Within rev-vdW-DF2//r²SCAN+rVV10, SiH2Cl2 adsorbed on Ge(111), with one H on each top Ge atom (coverage 0.80 per nm², intact) (remark: not checked against measurements) is found to have an electronic adsorption energy ΔE_ads, exothermic negative of -0.23 eV.
CH2CO adsorbed on the (010) surface of NiSi with mixed Ni/Si termination (lattice parameters b < a < c) was studied in optB88-vdW//rev-vdW-DF2 (remark: the same calculation in rev-vdW-DF2 missed its lab check), where its adsorbate binding energy (negative = attractive) equals -2.52 eV and its formation energy referenced to gas-phase CH4, H2O and H2 equals 1.26 eV.
N2H4* on p-cymene-precovered Ru(10-15) (0.6 cymene/nm²) (1.69 nm² cell, cymene: p-cymene) was studied in optB88-vdW//rev-vdW-DF2 (remark: the same calculation in rev-vdW-DF2 missed its lab check on clean surfaces; the search may have missed a lower arrangement of the layer), where its adsorbate binding energy (negative = attractive) equals -1.88 eV.
AlH3(N(CH3)3)/Mo(110) precovered with I at a density of 5.3 nm⁻² (periodic surface cell of 1.12 square nanometres) was studied in optB88-vdW//rev-vdW-DF2 (remark: the same calculation in rev-vdW-DF2 missed its lab check on clean surfaces; it may split as it lands), where its adsorbate binding energy (negative = attractive) equals -2.40 eV.
Within RPBE-D3//r²SCAN+rVV10, SiH3(NMe2) adsorbed on fluorinated bixbyite In2O3(111), with 10.1 F per nm² (coverage 0.56 × 10¹⁴ cm⁻², molecular state) (remark: not checked against measurements; one of several forms of this termination) is found to have an electronic adsorption energy ΔE_ads, exothermic negative of -0.98 eV.
Within r²SCAN+rVV10, O3 adsorbed on GaN(0001), with three Cl for every four top Ga atoms (coverage 0.95 per nm², intact) (remark: not checked against measurements; distant slab atoms move, so it may depend on the cell's size; the slab has an unscreened polarization field; at best metastable, as a reacted form is lower in r2SCAN+rVV10) is found to have an electronic adsorption energy ΔE_ads, exothermic negative of -0.32 eV.
Within rev-vdW-DF2, ScI3 adsorbed on (111)-oriented, Al/Sc-terminated Al3Sc after prior adsorption of 8.6 CH3 per nm² (periodic surface cell of 1.16 square nanometres) (remark: this method missed its lab check on clean surfaces) is found to have an adsorbate binding energy (negative = attractive) of -1.50 eV.
Within RPBE-D3//r²SCAN+rVV10, InMe3 adsorbed on bare zinc-blende ZnS(110) (coverage 0.82 × 10¹⁴ cm⁻², molecular state) (remark: the same calculation in r2SCAN+rVV10 missed its lab check) is found to have an electronic adsorption energy ΔE_ads, exothermic negative of -0.95 eV.
CoCp(CO)2 adsorbed on Co/Si-terminated CoSi(100) precovered with 15.4 H per nm² (periodic surface cell of 1.56 square nanometres) was studied in rev-vdW-DF2 (remark: this method missed its lab check on clean surfaces), where its adsorbate binding energy (negative = attractive) equals -1.46 eV and its ΔΔE_ads vs. clean surface (positive = weaker binding) equals 0.76 eV.
Within optB88-vdW//rev-vdW-DF2, NH3* on Cl-precovered Rh(211), 5.6 Cl nm⁻² (periodic surface cell of 1.07 square nanometres) (remark: the same calculation in rev-vdW-DF2 missed its lab check on clean surfaces) is found to have an adsorbate binding energy (negative = attractive) of -1.44 eV and a ΔΔE_ads vs. clean surface (positive = weaker binding) of -0.24 eV.
Ta(NMe2)5 adsorbed on hydroxylated wurtzite ZnO(0001), with 5.6 bridging OH per nm² (coverage 0.92 × 10¹⁴ cm⁻², molecular state) was studied in r²SCAN+rVV10 (remark: not checked against measurements; the slab has an unscreened polarization field; a bond of the surface opens), where its electronic adsorption energy ΔE_ads, exothermic negative equals -2.24 eV.
Within RPBE//rev-vdW-DF2, Ti(CH3CH(CH3)O)4 adsorbed on Si-terminated C54-TiSi2(111) precovered with 7.7 Cl per nm² (periodic surface cell of 1.82 square nanometres) (remark: the same calculation in rev-vdW-DF2 missed its lab check on clean surfaces; the surface itself rearranges; an adsorbed state may be short-lived; may include a further rebuilding of the surface) is found to have an adsorbate binding energy (negative = attractive) of 0.35 eV.